| crystal | symmetry | method | V/N [A^3/atom] |
|---|---|---|---|
| LuLiH₂F₂ | R3m, rhombohedral | SevenNet-l3i5+D3(BJ) (machine-learned potential) | 12.9 |
| Li₂Co₃VO₈ | R-3m, rhombohedral | PBE+U | 9.5 |